Calculated properties

compound, space group, system, theory, remark, result
LaY2B6, R-3m, -, HSE06, -, computed bandgap energy 0.00 eV
h-gallium monotelluride, -, "Fe_Te defect, 1-in-16 replacement", DD-PBE0, "doubtful: the moment doesn't fit the electron count, so bands are partly filled on this k-mesh", total spin moment per cell 3.5 μ_B; maximum local spin moment 3.208 μ_B